{"formula": "Ni₆RuPt", "sg": "P4/mmm", "xc": "DFT (r2SCAN)", "electrons per atom (filled shells, Ni 3d)": 8.7, "band centre from the Fermi level (filled shells, Ni 3d) [eV]": -2.35, "electrons per atom (filled shells, Ru 4d)": 7.4, "band centre from the Fermi level (filled shells, Ru 4d) [eV]": -3.14, "electrons per atom (filled shells, Pt 5d)": 9.1, "band centre from the Fermi level (filled shells, Pt 5d) [eV]": -3.81}
{"formula": "Y₂RhAl₈", "sg": "P4/mmm", "xc": "DFT (r2SCAN)", "states at the Fermi level per eV per atom of its element (Y 4d)": 0.43, "states at the Fermi level per eV per atom of its element (Rh 4d)": 0.28, "states at the Fermi level per eV per atom of its element (Al 3p)": 0.21}